{"compound": "Ba2PbS3", "space_group": "P-3m1", "system": "P-3m1-type order, 17% pairs of dissimilar atoms", "method": "r²SCAN", "energy relative to the P-3m1 ordering with 33% unlike pairs [meV per atom]": 0.502}
{"compound": "TiGeO4", "space_group": "I-4", "system": "on the lattice of SiGeO4", "method": "optPBE-vdW", "median photon energy of the optical transitions [eV]": 7.652}